Calculated properties

HZO (HfZrO4) (Pc, No. 7), Cr_Hf, polar orthorhombic phase, Hf and Zr in alternate (001) planes, charge 0, spin 1, about C1 symmetry, nucleus: O with 1 Cr at 1.96 Å, 1 Hf at 2.03 Å and 1 Zr at 2.15 Å, 1.96 Å from the atom with the most spin by r2SCAN on HSE06 geometries (remark: in a test radical the isotropic part was over 25% off the all-electron value) → ¹⁷O hyperfine coupling (Axx + Ayy + Azz)/3 -0.52 MHz, ¹⁷O anisotropic HFCC A_aniso (A∥ = A_iso + 2A_aniso) 1.85 MHz
m-zirconium dioxide, Bi_Zr, charge 0, spin 1/2, about C1 symmetry, nucleus: O with 2 Zr at 2.07 to 2.09 Å and 1 Bi at 2.20 Å, 2.2 Å from the atom with the most spin by HSE (remark: this charge is never the stable one) → ¹⁷O hyperfine coupling (Axx + Ayy + Azz)/3 -14.5 MHz, ¹⁷O anisotropic HFCC A_aniso (A∥ = A_iso + 2A_aniso) -13.1 MHz, e²qQ/h for ¹⁷O -2.37 MHz, η_EFG 0.73, net unpaired spin inside the atomic Voronoi polyhedron 0.077 electrons, Ns↑ − Ns↓ in the atom's PAW sphere 0.002 electrons
α-aluminum oxide (R-3c, No. 167), (Mg_Al + Mg_Al) complex, charge -1, spin 1/2, about C1 symmetry, nucleus: O with 3 Al at 1.84 to 1.92 Å and 1 Mg at 2.13 Å, 2.55 Å from the atom with the most spin by HSE → ¹⁷O hyperfine coupling (Axx + Ayy + Azz)/3 -7.90 MHz, ¹⁷O anisotropic HFCC A_aniso (A∥ = A_iso + 2A_aniso) -8.85 MHz, e²qQ/h for ¹⁷O 3.39 MHz, η_EFG 0.11, net unpaired spin inside the atomic Voronoi polyhedron 0.048 electrons, Ns↑ − Ns↓ in the atom's PAW sphere 0.001 electrons
monoclinic hafnia, (Ti_Hf + Li_i) complex, charge 0, spin 1/2, about C1 symmetry, nucleus: O with 1 Ti at 2.12 Å and 3 Hf at 2.13 to 2.22 Å, 2.12 Å from the atom with the most spin by DD-PBE0 on HSE06 geometries → ¹⁷O hyperfine coupling (Axx + Ayy + Azz)/3 1.86 MHz, ¹⁷O anisotropic HFCC A_aniso (A∥ = A_iso + 2A_aniso) -1.84 MHz, e²qQ/h for ¹⁷O 0.83 MHz, net unpaired spin inside the atomic Voronoi polyhedron 0.014 electrons
wurtzite zinc oxide, (N_O + Na_Zn) complex, charge +2, spin 1, about C1 symmetry, nucleus: O with 4 Zn at 1.92 to 1.98 Å, 2.96 Å from the atom with the most spin by DD-PBE0 on HSE06 geometries → ¹⁷O hyperfine coupling (Axx + Ayy + Azz)/3 -3.15 MHz, ¹⁷O anisotropic HFCC A_aniso (A∥ = A_iso + 2A_aniso) -1.55 MHz, e²qQ/h for ¹⁷O -0.81 MHz, net unpaired spin inside the atomic Voronoi polyhedron 0.017 electrons
beta-gallium(III) oxide, (Al_Ga + Be_Ga) complex, charge +1, spin 1, on the Ga site with 4 O at a mean 1.84 Å and the Ga site with 6 O at a mean 2.00 Å, about C1 symmetry, nucleus: O with 1 Be at 1.73 Å and 2 Ga at 1.93 to 2.13 Å, 2.67 Å from the atom with the most spin by PBEsol on HSE06 geometries → ¹⁷O hyperfine coupling (Axx + Ayy + Azz)/3 -16.4 MHz, ¹⁷O anisotropic HFCC A_aniso (A∥ = A_iso + 2A_aniso) -42.8 MHz, e²qQ/h for ¹⁷O -5.52 MHz, net unpaired spin inside the atomic Voronoi polyhedron 0.560 electrons
alpha-quartz SiO2 (P3221), Hf on Si's site next to P on Si's site, charge 0, spin 1/2, about C1 symmetry, nucleus: O with 1 P at 1.60 Å and 1 Si at 1.64 Å, 1.6 Å from the atom with the most spin by PBEsol on HSE06 geometries (remark: this charge is never the stable one) → ¹⁷O hyperfine coupling (Axx + Ayy + Azz)/3 -48.1 MHz, ¹⁷O anisotropic HFCC A_aniso (A∥ = A_iso + 2A_aniso) -5.62 MHz, e²qQ/h for ¹⁷O -7.07 MHz, net unpaired spin inside the atomic Voronoi polyhedron 0.039 electrons
anatase titanium dioxide, Bi_Ti, charge 0, spin 1/2, about D2d symmetry, nucleus: O with 3 Ti at 1.93 to 1.95 Å, 4.83 Å from the atom with the most spin, mean of 4 alike by DD-PBE0 on HSE06 geometries (remark: this charge is never the stable one) → ¹⁷O hyperfine coupling (Axx + Ayy + Azz)/3 -1.08 MHz, ¹⁷O anisotropic HFCC A_aniso (A∥ = A_iso + 2A_aniso) -1.22 MHz, e²qQ/h for ¹⁷O -1.43 MHz, net unpaired spin inside the atomic Voronoi polyhedron 0.007 electrons
C-type yttria, Zn_Y, charge +1, spin 1, on the Y site with 6 O at a mean 2.28 Å, about C2 symmetry, nucleus: O with 3 Y at 2.26 to 2.36 Å, with the most spin, mean of 2 alike by DD-PBE0 on HSE06 geometries (remark: a lower, rearranged state exists) → ¹⁷O hyperfine coupling (Axx + Ayy + Azz)/3 -21.4 MHz, ¹⁷O anisotropic HFCC A_aniso (A∥ = A_iso + 2A_aniso) -61.9 MHz, e²qQ/h for ¹⁷O -15.2 MHz, net unpaired spin inside the atomic Voronoi polyhedron 0.844 electrons
HfSiO4 (I41/amd), P on Si's site next to a vacancy of Si, charge 0, spin 1/2, about C1 symmetry, nucleus: O with 1 Si at 1.63 Å and 2 Hf at 2.13 to 2.23 Å, 2.66 Å from the atom with the most spin by HSE → ¹⁷O hyperfine coupling (Axx + Ayy + Azz)/3 -6.76 MHz, ¹⁷O anisotropic HFCC A_aniso (A∥ = A_iso + 2A_aniso) -3.23 MHz, net unpaired spin inside the atomic Voronoi polyhedron 0.016 electrons, Ns↑ − Ns↓ in the atom's PAW sphere 0.001 electrons, site-projected net spin of p character (PAW sphere) 0.014 electrons
ZrSiO4 (I41/amd), La on Zr's site, charge +1, spin 1, about C1 symmetry, nucleus: O with 1 Si at 1.66 Å and 2 Zr at 2.20 to 2.30 Å, 2.26 Å from the atom with the most spin by HSE (remark: the defect's images may have set the spin's place) → ¹⁷O hyperfine coupling (Axx + Ayy + Azz)/3 -27.0 MHz, ¹⁷O anisotropic HFCC A_aniso (A∥ = A_iso + 2A_aniso) -28.7 MHz, net unpaired spin inside the atomic Voronoi polyhedron 0.344 electrons, Ns↑ − Ns↓ in the atom's PAW sphere 0.009 electrons, site-projected net spin of p character (PAW sphere) 0.298 electrons
rutile tin dioxide, Cr_Sn, charge 0, spin 1, about D2h symmetry, nucleus: O with 1 Cr at 1.93 Å and 2 Sn at 2.11 Å, 1.93 Å from the atom with the most spin, mean of 2 alike by r2SCAN on HSE06 geometries (remark: in a test radical the isotropic part was over 25% off the all-electron value) → ¹⁷O hyperfine coupling (Axx + Ayy + Azz)/3 4.68 MHz, ¹⁷O anisotropic HFCC A_aniso (A∥ = A_iso + 2A_aniso) 3.43 MHz
hexagonal lanthana, Zn_La, charge -2, spin 1/2, about Cs symmetry, nucleus: O with 1 Zn at 2.14 Å and 3 La at 2.40 to 2.43 Å, 2.14 Å from the atom with the most spin, mean of 3 alike by HSE (remark: this charge is never the stable one) → ¹⁷O hyperfine coupling (Axx + Ayy + Azz)/3 -55.4 MHz, ¹⁷O anisotropic HFCC A_aniso (A∥ = A_iso + 2A_aniso) -5.95 MHz, e²qQ/h for ¹⁷O -2.51 MHz, η_EFG 0.25, net unpaired spin inside the atomic Voronoi polyhedron 0.050 electrons, Ns↑ − Ns↓ in the atom's PAW sphere 0.006 electrons
argutite (germania), (Al_Ge + Ga_Ge) complex, charge -1, spin 1/2, about Cs symmetry, nucleus: O with 3 Ge at 1.89 to 1.90 Å, 2.64 Å from the atom with the most spin, mean of 2 alike by PBEsol on HSE06 geometries → ¹⁷O hyperfine coupling (Axx + Ayy + Azz)/3 -1.61 MHz, ¹⁷O anisotropic HFCC A_aniso (A∥ = A_iso + 2A_aniso) -5.30 MHz, e²qQ/h for ¹⁷O 7.20 MHz, net unpaired spin inside the atomic Voronoi polyhedron 0.030 electrons
bixbyite indium(III) oxide (Ia-3, No. 206), (N_O + Zn_In) complex, charge -1, spin 1/2, on the In site with 6 O at a mean 2.19 Å, about C1 symmetry, nucleus: O with 4 In at 2.17 to 2.20 Å, 2.8 Å from the atom with the most spin by HSE → ¹⁷O hyperfine coupling (Axx + Ayy + Azz)/3 -11.0 MHz, ¹⁷O anisotropic HFCC A_aniso (A∥ = A_iso + 2A_aniso) -4.97 MHz, e²qQ/h for ¹⁷O 1.09 MHz, η_EFG 0.28, net unpaired spin inside the atomic Voronoi polyhedron 0.027 electrons, Ns↑ − Ns↓ in the atom's PAW sphere 0.002 electrons